At the r2SCAN+rVV10 level, P63/mmc Hf2S(10-12) on Pmmn Cu3Ge(001) shows a work per unit area to separate the interface into two free surfaces of 3.13 J/m^2, a shortest interatomic distance across the interface of 2.50 Å and a work function difference (film minus the substrate) of -0.723 eV.
According to r2SCAN+rVV10, SnO₂(110) (P4₂/mnm) with a SrF₂(110) (Fm3̄m) overlayer, fit 2 has a work per unit area to separate the interface into two free surfaces of 1.05 J/m^2, a shortest interatomic distance across the interface of 2.02 Å and an interfacial dipole energy of -2.52 eV.
According to r2SCAN+rVV10 with HSE06 band edges, R-3m MgCN2(11-20) on R-3m RbSmS2(11-20), fit 2 (remark: 4f levels left out) has a valence band offset Ev(film) − Ev(substrate) of -0.404 eV and a conduction band offset Ec(film) − Ec(substrate) of 1.53 eV.
According to r2SCAN+rVV10 with HSE06 band edges, a NdSe(100) (Fm3̄m)/Ag₃PS₄(100) (Pmn2₁) stack (remark: this method failed a lab check: a barrier's change between two metals on one substrate; 4f levels left out) has an electron Schottky barrier of 0.354 eV and a hole Schottky barrier of 1.94 eV.
According to r2SCAN+rVV10 with HSE06 band edges, F-43m SiC(100) on I-42m Cu2CdSiTe4(001) has a valence band offset Ev(film) − Ev(substrate) of -0.758 eV and a conduction band offset Ec(film) − Ec(substrate) of 0.326 eV.
According to r2SCAN+rVV10, RbAu(110) (Pm3̄m) with a BaTiO₃(112̄0) (R3m) overlayer has a work per unit area to separate the interface into two free surfaces of 0.954 J/m^2, a shortest interatomic distance across the interface of 2.77 Å and an interfacial dipole energy of 1.07 eV.
According to r2SCAN+rVV10, CdZnTe₂(001) (P4̄m2) [zincblende (100)] with a LaZn(111) (Pm3̄m) overlayer, fit 4 (remark: this method failed a lab check: work of separation) has a work per unit area to separate the interface into two free surfaces of 1.85 J/m^2.
At the r2SCAN+rVV10 level, Pnnm Pd2B(110) on P61 In2Se3(10-10) (remark: this method failed a lab check: work of separation) shows a work per unit area to separate the interface into two free surfaces of 1.25 J/m^2.
According to r2SCAN+rVV10, P-6m2 NbN(10-10) on Pnma TiSi(110) has a work per unit area to separate the interface into two free surfaces of 2.28 J/m^2, a shortest interatomic distance across the interface of 1.75 Å and a work function difference (film minus the substrate) of 1.18 eV.
At the r2SCAN+rVV10 level, Ba₅Ta₄O₁₅(0001) (P3̄m1) with a Pd(111) (Fm3̄m) overlayer (remark: this method failed a lab check: work of separation) shows a work per unit area to separate the interface into two free surfaces of 0.949 J/m^2.
According to r2SCAN+rVV10, R-3m PtTe(0001) on Fm-3m Cu(100), fit 3 has a work per unit area to separate the interface into two free surfaces of 1.51 J/m^2, a shortest interatomic distance across the interface of 2.49 Å and a work function difference (film minus the substrate) of 0.176 eV.
At the r2SCAN+rVV10 with HSE06 band edges level, I4/mmm Ca4Bi2O(001) on P42/ncm AuBr(001) shows a valence band offset Ev(film) − Ev(substrate) of 2.07 eV and a conduction band offset Ec(film) − Ec(substrate) of 0.490 eV.
At the HSE06 level, AsSe2 (space group C2) shows a calculated minimum vertical gap between the valence and conduction bands of 1.98 eV.
At the r2SCAN+rVV10 with HSE06 band edges level, CaH₂(001) (Pnma) covered by LaOF(101) (P4/nmm) shows a valence band offset Ev(film) − Ev(substrate) of -1.49 eV and a conduction band offset Ec(film) − Ec(substrate) of 0.773 eV.
At the r2SCAN+rVV10 with HSE06 band edges level, ZnAl₂Te₄(001) (I4̄) covered by PbZrO₃(001) (Pbam), fit 2 shows a valence band offset Ev(film) − Ev(substrate) of -2.24 eV and a conduction band offset Ec(film) − Ec(substrate) of -0.906 eV.
At the r2SCAN+rVV10 level, YScO₃(110) (Pnma) with a Cu₂GeTe₃(121) (Imm2) overlayer shows a shortest interatomic distance across the interface of 1.85 Å and an interfacial dipole energy of 1.68 eV.
At the r²SCAN level, the interface between Ni₂Si and AlGaAs₂(001) shows an interfacial energy of 1.56 J/m^2.
According to r2SCAN+rVV10, Pm-3m RuAl(100) on P-421m BaTe3(100) has a shortest interatomic distance across the interface of 2.52 Å and an interfacial dipole energy of -0.745 eV.
According to r2SCAN+rVV10, the ZrNCl/SnS vdW heterojunction (remark: unreliable, as it has next to no gap) has an interlayer adhesion energy of 13.4 meV/Å², a vdW gap width of 3.44 Å and an interface dipole potential step of -0.0916 eV.
At the HSE06 + spin-orbit coupling level, the GaN/In₀.₃₇₅Al₀.₅₆₂₅Ga₀.₀₆₂₅N interface on a (101̄0) GaN substrate shows a calculated Eg(first layer) of 3.22 eV.
At the r2SCAN+rVV10 with HSE06 band edges level, R-3 TiNb3O6(10-11) on Fd-3m Si(110) shows a valence band offset Ev(film) − Ev(substrate) of -0.785 eV and a conduction band offset Ec(film) − Ec(substrate) of -0.553 eV.
According to r2SCAN+rVV10 with HSE06 band edges, P-4m2 Ga2AsP(100) [zincblende (110)] on Amm2 BaTiO3(100), fit 4 has a valence band offset Ev(film) − Ev(substrate) of 3.16 eV and a conduction band offset Ec(film) − Ec(substrate) of 1.40 eV.
According to r²SCAN, tetragonal Rh₃Pt (space group I4/mmm) has a mass per unit volume of 14.83 g/cc, a ΔE vs. competing phases of -1 meV/atom, an E_coh of 5.52 eV/atom and a N(EF) of 1.42 per eV per atom.
At the r2SCAN+rVV10 with HSE06 band edges level, Fm-3m Fe3Al(100) on I41/a BaWO4(001) (remark: this method failed a lab check: a barrier's change between two metals on one substrate) shows an electron Schottky barrier of 1.03 eV and a hole Schottky barrier of 5.19 eV.
According to r2SCAN+rVV10, Pb(111) (Fm3̄m) with a Co₂FeAl(111) (Fm3̄m) overlayer has a work per unit area to separate the interface into two free surfaces of 2.45 J/m^2, a shortest interatomic distance across the interface of 2.60 Å and a work function difference (film minus the substrate) of 0.420 eV.
At the r2SCAN+rVV10 level, Im-3m Fe(111) on P4/mmm MnIr(110) shows a work per unit area to separate the interface into two free surfaces of 4.09 J/m^2, a shortest interatomic distance across the interface of 2.35 Å and a work function difference (film minus the substrate) of -1.01 eV.
According to r2SCAN+rVV10 with HSE06 band edges, TlSe(211) (I4/mcm) covered by Ba₃P₄(110) (Fdd2) has a valence band offset Ev(film) − Ev(substrate) of -0.0568 eV and a conduction band offset Ec(film) − Ec(substrate) of 0.491 eV.
At the r2SCAN+rVV10 level, Cu₂O(111) (Pn3̄m) with a HfS₂(0001) (P3̄m1) overlayer shows a work per unit area to separate the interface into two free surfaces of 0.661 J/m^2, a shortest interatomic distance across the interface of 2.25 Å and an interfacial dipole energy of 0.590 eV.
At the r2SCAN+rVV10 level, InP(110) (F4̄3m) with a GeS(001) (Pnma) overlayer shows a work per unit area to separate the interface into two free surfaces of 0.464 J/m^2, a shortest interatomic distance across the interface of 2.38 Å and an interfacial dipole energy of -0.171 eV.
According to r2SCAN+rVV10, TaN(100) (Fm3̄m) with a Mo₃Ga(100) (Pm3̄n) overlayer has a work per unit area to separate the interface into two free surfaces of 3.27 J/m^2, a shortest interatomic distance across the interface of 2.18 Å and a work function difference (film minus the substrate) of 0.803 eV.
According to r2SCAN+rVV10, Pnma Ni2Si(100) on Pnma BaH2(011) (remark: this method failed a lab check: work of separation) has a work per unit area to separate the interface into two free surfaces of 2.01 J/m^2.
According to r2SCAN+rVV10 with HSE06 band edges, monolayer MoSSe (S side down) on HfN(100) (remark: this method failed a lab check: a barrier's change between two contacts, against spectra) has an electron Schottky barrier of 0.371 eV and a hole Schottky barrier of 1.58 eV.